Calculated properties

With ωB97M-V//ωB97X-D3(BJ), we obtain for the gas-phase protolysis Cu(acac)2 + N2H4 → Cu(NH2NH)(acac) + Hacac (Hacac: acetylacetone (enol), acac: acetylacetonate) an Eckart transmission coefficient for the highest-energy transition state at 100 °C of 1, an Eckart transmission coefficient for the highest-energy transition state at 200 °C of 1, an Eckart transmission coefficient for the highest-energy transition state at 300 °C of 1 and an Eckart transmission coefficient for the highest-energy transition state at 400 °C of 1.
With ωB97M-V//ωB97X-D3(BJ), we obtain for MoO2Cl2 + SiF2 → MoO2(SiClF2)Cl (insertion, gas phase) an Eckart transmission coefficient for the highest-energy transition state at 100 °C of 1, an Eckart transmission coefficient for the highest-energy transition state at 200 °C of 1, an Eckart transmission coefficient for the highest-energy transition state at 300 °C of 1 and an Eckart transmission coefficient for the highest-energy transition state at 400 °C of 1.
Calculations on the gas-phase ligand-exchange reaction TiF4 + AlH3 → TiHF3 + AlH2F with ωB97M-V//ωB97X-D3(BJ) yield an Eckart transmission coefficient for the highest-energy transition state at 100 °C of 1, an Eckart transmission coefficient for the highest-energy transition state at 200 °C of 1, an Eckart transmission coefficient for the highest-energy transition state at 300 °C of 1 and an Eckart transmission coefficient for the highest-energy transition state at 400 °C of 1.
With ωB97M-V//ωB97X-D3(BJ), we obtain for the gas-phase reaction Hf(MeCp)2(CH3)2 + cyclo[OSiH2OSiH2OSiH2] → Hf(OSiH2OSiH2OSiH2CH3)(MeCp)2(CH3) (second reactant: a molecular model of a siloxane ring of three Si; surface modeled: silica) an Eckart transmission coefficient for the highest-energy transition state at 100 °C of 1, an Eckart transmission coefficient for the highest-energy transition state at 200 °C of 1, an Eckart transmission coefficient for the highest-energy transition state at 300 °C of 1 and an Eckart transmission coefficient for the highest-energy transition state at 400 °C of 1.